{"formula": "bare Cu(111)", "case": "acetic acid adsorbed, 0.88 nm² cell", "xc": "r²SCAN+rVV10", "shortest adsorbate–surface O–Cu distance (O of the adsorbate, Cu of the surface) [Å]": 2.08, "total Bader charge of the adsorbed molecule [e]": -0.04}